1. free-standing (100) slab of tetragonal (P42/nmc) Hf0.5Zr0.5O2 with 8 cation layers, indexed on a 3.6 × 3.6 × 5.2 Å cell, Hf and Zr in alternate planes, at -1.5% biaxial strain, bare: one-shot HSE06 on r²SCAN+rVV10 orbitals and geometries (remark: not checked against measurements; the film left that phase as it relaxed, and what it became depends on the search) excess energy per surface area (mean of both faces, relative to the equally strained crystal) 1.175 J/m², energy relative to the bulk monoclinic (P21/c) phase without strain 470.0 meV per cation
2. freestanding ZrO2 membrane with (101) faces and 8 cation layers, derived from the polar oIII polymorph (Pca2_1), polar axis c, with 1 HCl taken up on each face per 37 Å² cell, faces named by its polarization as cut: r²SCAN on r²SCAN+rVV10 geometries (remark: not checked against measurements; the film left that phase as it relaxed, and what it became depends on the search) excess energy per surface area (mean of both faces, relative to the crystal and free HCl at 0 K) 0.664 J/m², energy relative to the bulk monoclinic (P21/c) phase and free HCl at 0 K 242.2 meV per cation, energy change from the bare film (per HCl taken up, negative if favorable) -2.862 eV
3. free-standing (110) slab of tetragonal (P42/nmc) HfO2 with 2 cation layers, indexed on a 3.6 × 3.6 × 5.2 Å cell, with 2 × (O replaced by 2 F) on each face per 26 Å² cell: r²SCAN on r²SCAN+rVV10 geometries (remark: not checked against measurements; the film left that phase as it relaxed, and what it became depends on the search) excess energy per surface area (mean of both faces, relative to the crystal and free HF and H2O at 0 K) -1.688 J/m², energy relative to the bulk monoclinic (P21/c) phase and free HF and H2O at 0 K -1222.5 meV per cation, magnitude of the difference between its faces' vacuum levels 0.00 eV